{"formula": "amorphous Si95Na5 oxide", "xc": "r2SCAN", "remark": "a learned potential made the glass", "static dielectric constant": 4.262}
{"formula": "a-AlLiSiOx (Al:Li:Si = 59:34:7)", "xc": "r2SCAN", "remark": "a learned potential made the glass", "static dielectric constant": 7.587}
{"formula": "a-Ge–As–Se (27 at.% Ge, 38 at.% As and 35 at.% Se)", "xc": "r2SCAN", "remark": "a learned potential made the glass", "static dielectric constant": 12.856}
{"formula": "a-Ge–Se–S (26 at.% Ge, 40 at.% Se and 34 at.% S)", "xc": "r2SCAN", "remark": "a learned potential made the glass", "static dielectric constant": 7.116}
{"formula": "amorphous Ta93Pb7 oxide", "xc": "r2SCAN", "remark": "a learned potential made the glass", "static dielectric constant": 19.245}
{"formula": "a-AlSiHfTaOx (Al:Si:Hf:Ta = 43:21:18:18)", "xc": "r2SCAN", "remark": "a learned potential made the glass", "static dielectric constant": 10.271}
{"formula": "a-SiTiCaOx (Si:Ti:Ca = 75:14:11)", "xc": "r2SCAN", "remark": "a learned potential made the glass", "static dielectric constant": 5.871}
{"formula": "a-B0.537C0.098N0.366:H (18 at.% H, density 1.921 g/cm³)", "xc": "r2SCAN", "remark": "a learned potential made the glass", "static dielectric constant": 5.939}
{"formula": "a-NbGeTiOx (Nb:Ge:Ti = 52:24:24)", "xc": "r2SCAN", "remark": "a learned potential made the glass", "static dielectric constant": 17.676}
{"formula": "a-NbLaZrOx (Nb:La:Zr = 35:34:31)", "xc": "r2SCAN", "remark": "a learned potential made the glass", "static dielectric constant": 23.071}
{"formula": "amorphous silicon calcium oxide (Ca/(Si+Ca) = 0.17)", "xc": "r2SCAN", "remark": "a learned potential made the glass", "static dielectric constant": 5.347}
{"formula": "amorphous Si67Mg33 oxynitride with 39% N", "xc": "r2SCAN", "remark": "a learned potential made the glass", "static dielectric constant": 7.954}
{"formula": "a-SiYOx (Si:Y = 65:35)", "xc": "r2SCAN", "remark": "a learned potential made the glass", "static dielectric constant": 8.597}
{"formula": "amorphous titanium tellurium oxide (Ti0.29Te0.71O2)", "xc": "r2SCAN", "remark": "a learned potential made the glass", "static dielectric constant": 22.297}
{"formula": "a-InGaSnHfOx (In:Ga:Sn:Hf = 53:28:12:7)", "xc": "r2SCAN", "remark": "a learned potential made the glass", "static dielectric constant": 14.583}
{"formula": "amorphous titanium aluminum oxide (Al/(Ti+Al) = 0.18)", "xc": "r2SCAN", "remark": "a learned potential made the glass", "static dielectric constant": 25.212}
{"formula": "a-SnGeInOx (Sn:Ge:In = 64:21:15)", "xc": "r2SCAN", "remark": "a learned potential made the glass", "static dielectric constant": 13.603}
{"formula": "amorphous hafnium titanium oxide (Hf0.61Ti0.39O2)", "xc": "r2SCAN", "remark": "a learned potential made the glass", "static dielectric constant": 22.838}
{"formula": "amorphous Al39Si35K26 oxide", "xc": "r2SCAN", "remark": "a learned potential made the glass", "static dielectric constant": 6.203}
{"formula": "a-Si-B-Al-Y-O-N (cation ratio Si:B:Al:Y = 43:31:20:6, N/(N+O) = 0.45)", "xc": "r2SCAN", "remark": "a learned potential made the glass", "static dielectric constant": 7.023}
{"formula": "amorphous Si52Sr38B10 oxide", "xc": "r2SCAN", "remark": "a learned potential made the glass", "static dielectric constant": 7.697}
{"formula": "a-ZrTaLaOx (Zr:Ta:La = 74:21:5)", "xc": "r2SCAN", "remark": "a learned potential made the glass", "static dielectric constant": 22.362}
{"formula": "amorphous Zn-doped In2O3 (8 cation % Zn)", "xc": "r2SCAN", "remark": "a learned potential made the glass", "static dielectric constant": 15.342}
{"formula": "a-SiLiTiAlOx (Si:Li:Ti:Al = 46:23:19:12)", "xc": "r2SCAN", "remark": "a learned potential made the glass", "static dielectric constant": 7.146}
{"formula": "a-SiGeCaOx (Si:Ge:Ca = 66:28:6)", "xc": "r2SCAN", "remark": "a learned potential made the glass", "static dielectric constant": 4.749}
{"formula": "a-SnGaAlZnOx (Sn:Ga:Al:Zn = 50:21:15:14)", "xc": "r2SCAN", "remark": "a learned potential made the glass", "static dielectric constant": 13.972}
{"formula": "a-InWZnOx (In:W:Zn = 63:20:17)", "xc": "r2SCAN", "remark": "a learned potential made the glass", "static dielectric constant": 18.080}
{"formula": "a-Zn-In-O (cation ratio Zn:In = 59:41)", "xc": "r2SCAN", "remark": "a learned potential made the glass", "static dielectric constant": 14.004}
{"formula": "a-Ge–As–Te–Se (22 at.% Ge, 20 at.% As, 29 at.% Te and 29 at.% Se)", "xc": "r2SCAN", "remark": "a learned potential made the glass", "static dielectric constant": 13.827}
{"formula": "amorphous Zr60Al28Hf12 oxide", "xc": "r2SCAN", "remark": "a learned potential made the glass", "static dielectric constant": 20.225}
{"formula": "a-In–As–Se (17 at.% In, 29 at.% As and 54 at.% Se)", "xc": "r2SCAN", "remark": "a learned potential made the glass", "static dielectric constant": 15.878}
{"formula": "a-AlMgSiOx (Al:Mg:Si = 40:31:29)", "xc": "r2SCAN", "remark": "a learned potential made the glass", "static dielectric constant": 7.930}